Calculated properties

When hexagonal zinc metatitanate is calculated with DFT-HSE06, the calculated smallest direct gap is 4.795 eV. Experiment gives ZnTiO3 (R-3) a band gap of 3.06 eV.
When Mo2ZrS3Te3 in P3m1 (on the lattice of Hf2ZrS3Te3) is calculated with rVV10, the lowest optical phonon at the zone centre (negative if imaginary) is 13.42 cm⁻¹.
When tetragonal MnCuCaGe<sub>2</sub> in #119 is calculated with DFT (LDA), the volume is 16.5 Å³ per atom.
We ran DFT-r2SCAN on Cd2Mg3ZnTe6 in P1 and found that its bulk modulus is 40 GPa.
When ZrRuNiZn in F-43m is calculated with DFT-HSE06, the Poisson's ratio (Hill average) is 0.319, the longitudinal speed of sound in a polycrystal is 5.498 km/s, the transverse speed of sound in a polycrystal is 2.836 km/s and the elastic Debye temperature is 386.5 K.
We ran TM on cubic Zr<sub>4</sub>BN<sub>3</sub> in #221 and found that its energy of formation is -1.61 eV per atom.
We ran DFT-PBEsol on monoclinic Ga<sub>3</sub>InAs<sub>3</sub>N in #6 (+2.4% uniaxial strain along [001]) and found that its energy relative to the unstrained cell is 4.205 meV/atom and its uniaxial stress, positive in tension is 2.741 GPa.
When trigonal Al<sub>2</sub>Mg<sub>2</sub>Te<sub>4</sub>Se in #164 is calculated with r²SCAN+D3(BJ) (remark: without LO-TO splitting), the top optical phonon is 418 cm⁻¹.
When tetragonal CuPd<sub>2</sub>Fe in #123 is calculated with DFT (LDA), the density of states within about 0.2 eV of the Fermi level is 0.728 states/eV per atom, the mean Fermi velocity is 4.142 10⁵ m/s, the spin polarisation near the Fermi level is -54.65 % and the largest spin moment on one atom is 2.897 μB.
We ran PET-OMAD-S (machine-learned potential) on GaAl2NP2 in P3m1 (remark: without LO-TO splitting) and found that its top optical phonon is 567 cm⁻¹.
When tetragonal SnCu<sub>2</sub>BeS<sub>4</sub> in #121 is calculated with DFT-PBEsol, the volume is 18.0 Å³ per atom.
We ran PBEsol+D3 on OF2 in I41/amd (at 0.5 GPa) and found that its lowest optical phonon at the zone centre (negative if imaginary) is 36.29 cm⁻¹.
When orthorhombic NH<sub>4</sub>At in #44 is calculated with DFT-PBEsol, the volume is 16.9 Å³ per atom.
We ran DD-r²SCANH on monoclinic Li<sub>3</sub>H<sub>3</sub>N<sub>2</sub> in #6 and found that its calculated smallest direct gap is 5.023 eV.
When RbO2Cl in Cmcm (+0.5% biaxial strain in the (001) plane) is calculated with SevenNet-0 (machine-learned potential) (remark: doubtful: it relaxed to a cell whose proportions differ from the given one's by over 8%), the volume is 22.4 Å³ per atom.
We ran PET-OMat-S (machine-learned potential) on orthorhombic ZnNiY<sub>2</sub>Si<sub>2</sub> in #25 (at 2.5 GPa) (remark: without LO-TO splitting) and found that its top optical phonon is 368 cm⁻¹.